Simulation summary

| compound | space group | system | method | result |
|---|---|---|---|---|
| Li2TaNbO6 | Amm2, no. 38 | (010) surface, film thickness 9.8 Å | PBEsol | mean nearest-neighbour (NN) spacing 1.883 Å; slab thickness d between the centres of the outermost atoms 9.142 Å; shortest interatomic distance d_min 1.763 Å |
| RhCuAl4 | I422, no. 97 | (100) surface, film thickness 6.0 Å | PBEsol | mean nearest-neighbour (NN) spacing 2.463 Å; slab thickness d between the centres of the outermost atoms 4.804 Å; shortest interatomic distance d_min 2.440 Å |
| rhombohedral bismuth triselenide | - | atomically thin sheet, N = 2 layers | PBE+D3(BJ) | mean nearest-neighbour (NN) spacing 2.903 Å; thickness between the outermost atoms 16.52 Å; average layer-to-layer distance 9.504 Å |
| Sn3GeO4 | I4mm, no. 107 | atomically thin sheet, N = 2 layers | rev-vdW-DF2 | mean nearest-neighbour (NN) spacing 2.151 Å; thickness between the outermost atoms 7.217 Å; average layer-to-layer distance 4.814 Å |
| RbBiO2 | C2/c, no. 15 | (001) surface, film thickness 5.0 Å | PBE | mean nearest-neighbour (NN) spacing 2.243 Å; slab thickness d between the centres of the outermost atoms 2.862 Å; shortest interatomic distance d_min 2.008 Å |
| CdZnTe2 | P3m1, no. 156 | (11-20) surface, film thickness 6.6 Å | r2SCAN | mean nearest-neighbour (NN) spacing 2.652 Å; slab thickness d between the centres of the outermost atoms 4.987 Å; shortest interatomic distance d_min 2.577 Å |
| CV2 | P-3m1 | (11-20) surface, 7.2 Å film | PBEsol | mean nearest-neighbour (NN) spacing 1.976 Å; slab thickness d between the centres of the outermost atoms 5.797 Å; shortest interatomic distance d_min 1.948 Å |
| bcc niobium metal | - | (001) surface, film thickness 14.7 Å | PBEsol | mean nearest-neighbour (NN) spacing 2.779 Å; slab thickness d between the centres of the outermost atoms 12.76 Å; shortest interatomic distance d_min 2.728 Å |